We ran GGA-PBE on an atomically thin sheet of Ga$_{2}$ScSbSe$_{2}$Te$_{4}$ and found that its DOS within ~0.2 eV of E$_{F}$ is 0.291 states/eV per atom.